{"compound": "Ti4Fe5Al", "space_group": "#123", "method": "SevenNet-l3i5 (machine-learned potential)", "bulk modulus [GPa]": 213}
{"compound": "HfW2TiO8", "space_group": "Imm2", "method": "PBEsol", "bulk modulus [GPa]": 251}
{"compound": "Pd2Ni5", "space_group": "#166", "method": "MACE-MPA-0 (machine-learned potential)", "bulk modulus [GPa]": 195}
{"compound": "SrMgZn2Si2", "space_group": "#164", "method": "MACE-MPA-0 (machine-learned potential)", "bulk modulus [GPa]": 54}